First-principles data

According to GGA-PBE, Hf2CN (R-3m) has a ρ0λ within the basal plane of 10.23 10⁻¹⁶ Ω m² and a product of resistivity and electron mean free path along the c direction of 10.93 10⁻¹⁶ Ω m².
At the GGA-PBEsol level, LuAg2 (I4/mmm) shows a ρ0λ within the basal plane of 15.04 10⁻¹⁶ Ω m² and a product of resistivity and electron mean free path along the c direction of 16.94 10⁻¹⁶ Ω m².
According to GGA-PBEsol, ZrTaC2 (P4/mmm) has a ρ0λ within the basal plane of 10.18 10⁻¹⁶ Ω m² and a product of resistivity and electron mean free path along the c direction of 9.276 10⁻¹⁶ Ω m².
According to GGA-PBE, AlB2-type NbB2 (P6/mmm) has a ρ0λ within the basal plane of 6.104 10⁻¹⁶ Ω m² and a product of resistivity and electron mean free path along the c direction of 5.867 10⁻¹⁶ Ω m².
At the GGA-PBEsol level, AgCuRu (P3m1) shows a ρ0λ within the basal plane of 5.736 10⁻¹⁶ Ω m² and a product of resistivity and electron mean free path along the c direction of 10.44 10⁻¹⁶ Ω m².
According to GGA-PBEsol, Ta2Ge (P-3m1) has a ρ0λ within the basal plane of 16.46 10⁻¹⁶ Ω m² and a product of resistivity and electron mean free path along the c direction of 18.75 10⁻¹⁶ Ω m².
According to GGA-PBE, white tin (Sn) has a ρ0λ within the basal plane of 8.036 10⁻¹⁶ Ω m², a product of resistivity and electron mean free path along the c direction of 9.654 10⁻¹⁶ Ω m² and a total energy with respect to the diamond structure of 38.22 meV per atom.
At the WC level, hcp Cd (at p = 2 GPa) shows a ρ0λ within the basal plane of 12.57 10⁻¹⁶ Ω m² and a product of resistivity and electron mean free path along the c direction of 10.38 10⁻¹⁶ Ω m².
According to GGA-PBEsol, PtCu3 (R-3m) has a ρ0λ within the basal plane of 7.207 10⁻¹⁶ Ω m² and a product of resistivity and electron mean free path along the c direction of 11.10 10⁻¹⁶ Ω m².
According to GGA-PBE, MoRu2Ni (P-6m2) has a ρ0λ within the basal plane of 5.557 10⁻¹⁶ Ω m² and a product of resistivity and electron mean free path along the c direction of 6.849 10⁻¹⁶ Ω m².
According to GGA-PBE, HfTiC2 (P4/mmm) has a ρ0λ within the basal plane of 26.16 10⁻¹⁶ Ω m², a product of resistivity and electron mean free path along the c direction of 23.60 10⁻¹⁶ Ω m², an isotropic Poisson ratio (VRH) of 0.206, a longitudinal wave velocity of the polycrystalline aggregate of 7.261 km s⁻¹, an isotropic aggregate VS of 4.420 km s⁻¹ and a Debye temperature from elastic wave velocities of 643.5 K.
At the GGA-PBE level, AlB2-type MgB2 (P6/mmm) shows a ρ0λ within the basal plane of 8.469 10⁻¹⁶ Ω m² and a product of resistivity and electron mean free path along the c direction of 10.87 10⁻¹⁶ Ω m².
According to GGA-PBEsol, SbAuPdSn (P3m1) has a ρ0λ within the basal plane of 10.28 10⁻¹⁶ Ω m² and a product of resistivity and electron mean free path along the c direction of 15.52 10⁻¹⁶ Ω m².
At the GGA-PBEsol level, hcp Hf (P63/mmc) shows a ρ0λ within the basal plane of 15.12 10⁻¹⁶ Ω m² and a product of resistivity and electron mean free path along the c direction of 11.32 10⁻¹⁶ Ω m².
According to GGA-PBE, L10 AuCu has a ρ0λ within the basal plane of 7.804 10⁻¹⁶ Ω m² and a product of resistivity and electron mean free path along the c direction of 9.042 10⁻¹⁶ Ω m².
According to GGA-PBEsol, HfMoN (P3m1) has a ρ0λ within the basal plane of 14.23 10⁻¹⁶ Ω m² and a product of resistivity and electron mean free path along the c direction of 14.47 10⁻¹⁶ Ω m².